First-principles data

barium scandium indium sulfide Ba₂ScInS₅ [Cmc2₁, no. 36], (100) face, Ba₂ScInS₅-terminated, with Ba₂ScInS₅ beneath | r²SCAN+rVV10 | out-of-plane displacement of outer barium atoms (positive away from the slab centre) -0.06 Å | out-of-plane displacement of outer scandium atoms (positive away from the slab centre) -0.66 Å | out-of-plane displacement of outer indium atoms (positive away from the slab centre) -0.28 Å
C14H13AgBF4N5 [P-1], (001) surface, ending in H (out of CH) over H (out of AgH), Ag (out of AgH), C (out of CH) and C | r²SCAN+rVV10 | out-of-plane displacement of outer hydrogen atoms (positive away from the slab centre) 0.17 Å
C₂H₅AgN₂O₅(010) [P2₁/c, no. 14], Ag-terminated, with O beneath | r²SCAN+rVV10 | out-of-plane displacement of outer silver atoms (positive away from the slab centre) -0.45 Å
YIrO5 [C2/c], (100) surface, ending in O over O and YIrO | DFT (r2SCAN) | out-of-plane displacement of outer oxygen atoms (positive away from the slab centre) -0.01 Å
orthorhombic NiTa₂Se₅(010), terminated by 2 Se, with 2 Se and Se beneath | r²SCAN+rVV10 | out-of-plane displacement of outer selenium atoms (positive away from the slab centre) 0.02 Å
ordered Zr₂Ge₀.₅Si₀.₅(001) [P4/mcc, no. 124], terminated by half a plane of GeSi, with 4 Zr beneath | DFT (r2SCAN) | out-of-plane displacement of outer germanium atoms (positive away from the slab centre) -0.10 Å | out-of-plane displacement of outer silicon atoms (positive away from the slab centre) -0.20 Å
full-Heusler MnCo₂Sb(111), terminated by half a plane of Mn, with Co beneath | DFT (r2SCAN) | out-of-plane displacement of outer manganese atoms (positive away from the slab centre) -0.18 Å
intermetallic NbRh(101) [Pmma, no. 51], Rh-terminated, with Nb beneath | DFT (r2SCAN) | out-of-plane displacement of outer rhodium atoms (positive away from the slab centre) -0.17 Å